Calculated properties

At the r2SCAN level, FrBe2BO3F2 [#155] (+2% (0001) biaxial strain) shows a static dielectric constant κ of 5.3.

According to r2SCAN, the beryllium mercury selenide BeHg4Se5 [#82] (+1% (001) biaxial strain) has a strain perpendicular to the (001) plane of -1.348 %.

At the PBEsol level, K2CsOI [#123] shows an atomic volume of 33.0 Å^3/atom.

According to r2SCAN, Ag8SF6 [#148] has a formation energy per atom of -0.97 eV per atom.

At the PBEsol level, intermetallic La2NiCu [#38] shows an atomic volume of 22.8 Å^3/atom.

According to LDA+U, EuBi2O4I [P4/mmm] has a highest spin moment of any atom of 5.951 μB.

According to MACE-MPA-0 (machine-learned potential), CoMnCr4Se8 [F-43m] (remark: not the ground state) has a lowest optical phonon frequency at Γ (imaginary shown as negative) of 76.95 1/cm.

At the SevenNet-0 (machine-learned potential) level, WPt5 [R32] (remark: without LO-TO splitting) shows an ω_max(Γ) of 121 1/cm.